Within ωB97X-D3(BJ), the gas-phase ligand-exchange reaction HfH2(CH3O)2 + AlH3 → HfH3(CH3O) + AlH2(CH3O) is found to have a length of the new hafnium–hydrogen bond in the first reaction product of 1.87 Å, a Mayer bond order of the new Hf-H bond in the first product of 0.96, a first product's Hirshfeld charge on hafnium of 0.73 e, a length of the new aluminum–oxygen bond in the second reaction product of 1.69 Å, a BO_Mayer(Al–O) of the new bond in product 2 of 1.17 and a Hirshfeld charge on Al in the second product of 0.56 e.